First-principles data

- GeBi2Sb2Se7 [No. 156], biaxial ε∥ = +1%, (0001) plane: rVV10 unit-cell parameter a 4.201 angstrom, lattice constant c 22.30 angstrom, theoretical density 6.269 g/cm3, average nearest-neighbor distance ⟨dNN⟩ 2.906 angstrom, minimum distance from Sb to its nearest neighbors 2.866 angstrom, longest Sb–neighbour distance in the first coordination sphere 3.083 angstrom
- intermetallic NbTi3Al4 [No. 123]: GGA-PBEsol theoretical density 4.500 g/cm3, average nearest-neighbor distance ⟨dNN⟩ 2.793 angstrom, unit-cell parameter a 3.950 angstrom, lattice constant c 8.147 angstrom, average distance from the Al site to its 12 nearest neighbors 2.822 angstrom
- lead germanide (PbGe9) [No. 44]: r²SCAN theoretical density 5.856 g/cm3, average nearest-neighbor distance ⟨dNN⟩ 2.482 angstrom, unit-cell parameter a 4.092 angstrom, unit-cell edge length b 20.52 angstrom, lattice constant c 5.814 angstrom, average distance from the Pb site to its 4 nearest neighbors 2.679 angstrom
- potassium tungsten chloride (K2WCl6) [No. 225]: revPBE electronic density of states near the Fermi level (within about 0.2 eV) 1.089 states/eV per atom